(001)-oriented Au2CuSn4 surface (space group C2/m), thickness t = 5.9 Å | HSE06 (remark: doubtful) | vacuum work function 4.23 eV
InGeBr3 (space group R-3) | HSEsol | calculated E_g (direct) 2.139 eV